{"compound": "Pt3NiCuAl7", "space_group": "Amm2, orthorhombic", "system": "neutral missing Pt atom (next to 7 Al and 1 Ni), simulation box of 24 atoms", "method": "HSE06 hybrid DFT", "density of states within about 0.4 eV of the Fermi level [states/eV per atom]": 0.299}
{"compound": "YSi3", "space_group": "I4/mmm, tetragonal", "system": "Mo substitutional on Y (12-fold site), 1 out of 8", "method": "r2SCAN meta-GGA", "density of states within about 0.4 eV of the Fermi level [states/eV per atom]": 0.409}
{"compound": "PbHg3Se4", "space_group": "Pmn21, orthorhombic", "method": "r2SCAN meta-GGA", "computed band gap [eV]": 1.02}
{"compound": "Sc4CoCu3", "space_group": "P4/mmm", "system": "(110) surface, 6.7 Å film", "method": "HISS", "density of states within about 0.2 eV of the Fermi level [states/eV per atom]": 0.492, "spin polarisation near the Fermi level [%]": 10.42, "largest spin moment on one atom [μB]": 1.703}
{"compound": "GaAlNAs", "space_group": "Pmn21", "system": "(100) surface, 8.7 Å film", "method": "r2SCAN+D4", "electron affinity [eV]": 3.74}
{"compound": "Sr2SbBr", "space_group": "I41/amd, tetragonal", "system": "(1 1 0) surface plane, 9.2 Å thick film", "method": "r2SCAN meta-GGA", "electron affinity [eV]": 2.43}
{"compound": "CdHg2ZnTe4", "space_group": "P-42m, tetragonal", "system": "Ag substitutional on Zn, 1 out of 4", "method": "DFT (PBEsol)", "substitution energy [eV]": 0.94}
{"compound": "Ag3TeSe3F", "space_group": "R3m, rhombohedral", "method": "DFT (PBEsol)", "volume [Å³/atom]": 25.8}
{"compound": "WMnFeAl", "space_group": "F-43m, cubic", "system": "(1 1 0) surface plane, 8.2 Å thick film", "method": "r2SCAN meta-GGA", "remark": "doubtful", "surface energy [J/m2]": 2.54}
{"compound": "VWN2", "space_group": "P3m1, trigonal", "system": "Ti substitutional on vanadium (site 3 of 3), 1 out of 12", "method": "r2SCAN meta-GGA", "lattice constant a [Å]": 2.814, "lattice constant c [Å]": 16.51, "mean distance from the doped site to its 6 nearest neighbours [Å]": 2.124, "change in volume per atom [%]": 0.437}
{"compound": "Pt3Ni3Ge4", "space_group": "Amm2, orthorhombic", "system": "neutral missing Ge atom (next to 4 Ni and 4 Pt), simulation box of 30 atoms", "method": "TM", "density of states within about 0.4 eV of the Fermi level [states/eV per atom]": 0.452}
{"compound": "SnGe11", "space_group": "P31m, trigonal", "method": "HISS", "computed widest gap near the Fermi level [eV]": 0.720, "computed gap between filled and empty levels [eV]": 0.720}